Calculated properties

bcc-Mo Σ11[1-10](113) STGB with Si impurities, 1.01 at/nm² of solute
functional: r2SCAN
remark: this method missed its lab check
impurity segregation energy at its preferred segregation site, relative to its preferred site in bulk molybdenum (negative if bound): -1.39 eV